At the the study of a defect (r2SCAN, against HSE06's band edges, with one trapped carrier's self-interaction removed) level, Na on Mg's site in Mg2CdS3 [Cmc21] shows a defect's formation energy in mid-gap, under the growth that favours it of 0.59 eV.

According to r2SCAN+U, a neutral Mo vacancy defect (Vac_Mo) in monoclinic ordered ErW0.125Mo0.875O3 [P2_1/c] (remark: 4f moments left out) has a change of the net moment by a vacancy of 2 μB.

According to r2SCAN meta-GGA, rhombohedral BiAl3Au2 [R-3m] has a formation energy of -0.4 eV/atom.

According to r2SCAN meta-GGA, Ti13Ni6Pt12N6 [Pm-3m] has a density of 11.68 g/cm³, a cohesive energy of 6.07 eV/atom and a states at Fermi level of 0.452 per eV per atom.

According to r2SCAN meta-GGA, the (001) surface of Hf3Ge [I-4] has a work function of 4.0 eV.

According to r2SCAN meta-GGA, hexagonal AlFe3Zr2 [P6_3/mmc] has a bulk modulus of 129 GPa.

At the r2SCAN+rVV10 level, monoclinic GaCsTe2 [C2/c] shows a shear modulus of 6 GPa and a Young's modulus of 17 GPa.

According to r2SCAN meta-GGA, orthorhombic ordered Cs0.5Li0.5BC7 [Pmma] has a density of 2.52 g/cm³, an energy above competing phases of 10 meV/atom, a cohesive energy of 6.87 eV/atom and a states at Fermi level of 0.02 per eV per atom.

At the r2SCAN+rVV10 level, trigonal TaAl2Se4 [P-3m1] shows a density of 5.67 g/cm³, an energy above competing phases of 241 meV/atom, a cohesive energy of 4.50 eV/atom and a states at Fermi level of 0.25 per eV per atom.

According to r2SCAN+U, Sr17Ti14O45 [Amm2] has a share of the equilibrium shape on its main form of face of 61 %.

According to r2SCAN+U, monoclinic CrNi8Ge7Te8O48 [C2] has a formation energy of -1.4 eV/atom.

According to r2SCAN meta-GGA, the (010) surface of BaGaAlSe4 [I222] has a surface energy of 0.2 J/m2.

According to r2SCAN+rVV10, the monoclinic MoGaAg11As3Se16(10-1) surface [Pm] (remark: perhaps lowered by a distortion) has a surface energy of 0.4 J/m2.

According to r2SCAN meta-GGA, the rhombohedral Ir3WY2(10-11) surface [R-3m] has a work function of 3.0 eV.

According to r2SCAN meta-GGA, the monoclinic ZnPb15S32(11-2) surface [C2] has a surface energy of 0.2 J/m2.

According to derived from HSE06, and from the study of self-trapping (r2SCAN, with the carrier's self-interaction removed), with any spin-orbit correction, tetragonal Sr2BaGeO5 [I4/mcm] has a calculated band gap, with any spin-orbit shift, less the depth of the self-trapped hole's level of 2.83 eV.